Calculated properties

1. single Pb atom on suspended h-BN monolayer with a tetravacancy centred on one N whose 6 edge atoms are each terminated by one H: HSE06+rVV10 on r²SCAN+rVV10 geometries (remark: not checked against measurements; assumes that the spin changes freely) penetration barrier through the sheet from the landing site 1.94 eV
2. single Sr atom on a suspended 1T-PtSe$_{2}$ monolayer containing a single Pt vacancy: RPBE on r²SCAN+rVV10 geometries (remark: not checked against measurements; the atom pulls one of the sheet's from its place; a trap on the path costs more to leave; from below, a trap on the path costs more to leave; leaving the opening costs more) top-to-bottom penetration barrier (E$_{b}$) from the as-landed adsorbed state 0.92 eV, penetration barrier from below, relative to the landing site 0.64 eV
3. Cd adatom on free-standing O-doped 1H-WS$_{2}$ monolayer (one upper-face S replaced by O): r²SCAN+rVV10 (remark: not checked against measurements) top-to-bottom penetration barrier (E$_{b}$) from the as-landed adsorbed state 8.34 eV, penetration barrier from below, relative to the landing site 8.16 eV
4. single Nb atom on freestanding 1H-MoTe$_{2}$ monolayer with one Te vacancy in the top Te layer: HSE06+rVV10 on r²SCAN+rVV10 geometries (remark: not checked against measurements; the top is a crossing of two electronic states; from below, a trap on the path costs more to leave; assumes that the spin changes freely; leaving the opening costs more) top-to-bottom penetration barrier (E$_{b}$) from the as-landed adsorbed state 3.34 eV
5. one Se atom on free-standing monolayer 1H-WSe2 with two Se vacancies, one in each face and as close as they can be: r²SCAN+rVV10 (remark: r2SCAN+rVV10 missed the one such barrier measured; bonds of the sheet break open; only between two bound sites, not for getting free; assumes that the spin changes freely; leaving the opening costs more; changing places with one of the sheet's atoms may be far easier) penetration barrier through the sheet from the landing site 2.66 eV
6. one Au atom on a free-standing 1H-MoSe$_{2}$ monolayer with an Se tetravacancy, two adjacent sites vacant in both the top and bottom faces: RPBE on r²SCAN+rVV10 geometries (remark: not checked against measurements; leaving the opening costs more) penetration barrier through the sheet from the landing site 1.08 eV
7. one Hf atom on suspended single-layer 1T-HfS$_{2}$ with a closest-spaced pair of V_S, one per face: r²SCAN+rVV10 (remark: not checked against measurements; a trap on the path costs more to leave; assumes that the spin changes freely) penetration barrier through the sheet from the landing site 1.80 eV